First-principles data

formula  symmetry  system  theory  remark  surface energy [J/m2]  measured
(10-11) Ti6Ni7 surface  R-3m  t_film = 4.0 Å  PBEsol  -  2.55  -
(110) Mg3Sc4Ru surface  P4/mmm  t_film = 4.5 Å  BEEF-vdW  doubtful: it includes the strain energy of another functional's geometry  1.16  -
(100) VAlO3 surface  P2_1/m  t_film = 4.9 Å  vdW-DF2  not the ground state; doubtful: it includes the strain energy of another functional's geometry  1.42  -
(010) Ti4Fe2As3 surface  Amm2  t_film = 16.6 Å  r2SCAN  doubtful  1.71  -
Au3Cu  Pmmn  (001) surface, 9.8 Å film  r2SCAN  -  0.95  -
(100) IrGe surface  Pnma  t_film = 11.1 Å  HISS+SOC  doubtful: it includes the strain energy of another functional's geometry  2.44  -
(110) VMnRuZn surface  F-43m  t_film = 8.3 Å  r2SCAN+rVV10  doubtful  2.24  -
(11-20) TiCuAl surface  P-6m2  t_film = 8.4 Å  r2SCAN  -  2.01  -
(11-20) Hf2AlN surface  R-3m  t_film = 7.9 Å  SevenNet-0 (machine-learned potential)  -  1.71  -
(10-10) Hf2ZrMo3N6 surface  P-62m  t_film = 8.8 Å  PBEsol  -  2.39  -
(111) Fe surface  Fm-3m  t_film = 7.9 Å  LDA  doubtful: it includes the strain energy of another functional's geometry  3.54  Fe (bcc, Im-3m): mean surface energy 2.1 J/m²
RaO  P63/mmc  (11-20) surface, 15.5 Å film  r2SCAN+SOC  doubtful: it includes the strain energy of another functional's geometry  0.58  -
(100) TiCo5 surface  Cmmm  t_film = 5.2 Å  PBEsol  doubtful  3.01  -
(001) MgAgF4 surface  P2_1/c  t_film = 13.5 Å  r2SCAN+SOC  doubtful: it includes the strain energy of another functional's geometry  0.65  -
(11-20) La2Ni2GeSi surface  P-6m2  t_film = 8.1 Å  PBEsol  -  1.46  -
(001) Ti2Rh surface  Cmcm  t_film = 6.5 Å  PBEsol  -  2.17  -
(10-10) Ag5Cu4 surface  P31m  t_film = 16.5 Å  PET-MAD-S 1.6 (machine-learned potential)  -  1.20  -
SrPd2Al  Pmmn  (100) surface, 8.6 Å film  HSE06  doubtful: it includes the strain energy of another functional's geometry  1.01  -
Nb6Mn5Ru  Immm  (001) surface, 6.5 Å film  HSE06  doubtful: it includes the strain energy of another functional's geometry  1.74  -
(0001) VMo4 surface  R-3m  t_film = 8.9 Å  mBEEF  doubtful: it includes the strain energy of another functional's geometry  3.15  -
Sr3Ga4  Immm  (010) surface, 9.4 Å film  r2SCAN  -  0.82  -
(110) SrV3O8 surface  C2/m  t_film = 14.0 Å  HISS  doubtful: it includes the strain energy of another functional's geometry  1.06  -
(100) MgLaIrGe2 surface  I-4m2  t_film = 12.5 Å  optB86b-vdW  doubtful: it includes the strain energy of another functional's geometry  1.44  -
(100) AuAg2In surface  I-4m2  t_film = 6.3 Å  PET-OMat-S (machine-learned potential)  -  0.71  -
(010) ZrSb surface  Cmcm  t_film = 10.4 Å  PBEsol  -  1.04  -
(10-10) VAl5 surface  P6_322  t_film = 8.4 Å  PBEsol  -  1.85  -
(11-20) SrLaAg2Ge2 surface  P-3m1  t_film = 9.1 Å  r2SCAN  -  1.08  -
(100) SrLa4Pt4 surface  I4/m  t_film = 19.1 Å  r2SCAN  -  0.72  -
(10-10) Pd6SnTe2 surface  P-62m  t_film = 19.3 Å  SevenNet-l3i5 (machine-learned potential)  -  0.61  -
(110) Ti2TaGe surface  P4/mmm  t_film = 9.4 Å  r2SCAN  -  1.91  -
(11-20) Ni2Ag2In5Bi surface  P3m1  t_film = 4.5 Å  HSE06  doubtful: it includes the strain energy of another functional's geometry  0.51  -
(100) CaFeNiSi2 surface  I-4m2  t_film = 5.8 Å  PET-OMat-S (machine-learned potential)  -  1.57  -